Compound & Symmetry & Case & Functional & Remark & Workfunction [eV] & measured \\
\hline
Ni₂Fe₃ & - & (0001) thin film, ~8 Å thick ({111} of the parent cubic lattice), outermost Fe replaced by Mo & DFT (PBE) & doubtful & 3.53 & - \\
ruthenarsenite (ruthenium monoarsenide) & - & (001) face, t_film = 12.7 Å & DFT (PBEsol) & - & 4.92 & - \\
MoHf (010) & Cmmm & t_film = 9.8 Å & DFT (PBE) & - & 4.10 & - \\
hcp Tc & P63/mmc & (10-10) surface, 11.8 Å film & DFT (PBEsol) & - & 4.58 & Tc (P63/mmc): work function 4.88 eV (polycrystal) \\
NiAs-type nickel monotelluride (101̄0) & - & t_film = 6.9 Å & DFT (PBEsol) & - & 4.55 & - \\
elemental ruthenium & - & (111) thin film, thickness ≈ 13 Å, Ni substituted for the outermost Ru & DFT (PBEsol) & - & 4.70 & - \\
SnCdPt₂ (112̄0) & P6̄m2 & t_film = 4.1 Å & r2SCAN meta-GGA & - & 4.58 & - \\
ReMoS₄ & Pmmn & free-standing 2D crystal, 2L & PBE+D3(BJ) & - & 4.37 & - \\